At the PBEsol level, manganese cobalt rhodium germanide (MnCoRhGe) (#216) shows a spin polarisation of the current towards the majority spin of 94 %.